First-principles data

When Li3BiBr6 (space group P31m) is calculated with r2SCAN, the ρ_calc is 3.91 g cm⁻³, the decomposition energy ΔEd (compound minus competing phases) is 38 meV/atom and the cohesive energy per atom is 2.84 eV/atom.

When RbHClF (space group Cm, monoclinic) is calculated with r2SCAN, the ρ_calc is 2.49 g cm⁻³.

When IrRaSb (space group P213, cubic) is calculated with r2SCAN, the ρ_calc is 9.85 g cm⁻³, the decomposition energy ΔEd (compound minus competing phases) is 50 meV/atom, the cohesive energy per atom is 4.41 eV/atom and the DOS at the Fermi level is 0.24 per eV per atom.

We ran r2SCAN+rVV10 on Ba3K3AsP2 (space group P-62m, hexagonal) and found that its ρ_calc is 3.73 g cm⁻³, its decomposition energy ΔEd (compound minus competing phases) is 56 meV/atom and its cohesive energy per atom is 3.05 eV/atom.

When GaMg2Li (space group Fm-3m, cubic) is calculated with PBE, the ρ_calc is 2.79 g cm⁻³, the decomposition energy ΔEd (compound minus competing phases) is -2 meV/atom, the cohesive energy per atom is 1.99 eV/atom and the DOS at the Fermi level is 0.28 per eV per atom.

We ran r2SCAN+rVV10 on YbKPo2 (space group P-3m1, trigonal) and found that its ρ_calc is 7.02 g cm⁻³, its cohesive energy per atom is 3.22 eV/atom and its DOS at the Fermi level is 0.963 per eV per atom.

We ran r2SCAN+rVV10 on Na2O2 (space group P-62m) and found that its ρ_calc is 2.71 g cm⁻³, its decomposition energy ΔEd (compound minus competing phases) is -83 meV/atom and its cohesive energy per atom is 3.23 eV/atom. In the lab, it shows a density of 2.6 g/cm³ (hexagonal).

We ran r2SCAN+rVV10 on RbPS2Cl2 (space group C2/c) and found that its ρ_calc is 2.46 g cm⁻³, its decomposition energy ΔEd (compound minus competing phases) is 58 meV/atom and its cohesive energy per atom is 3.19 eV/atom.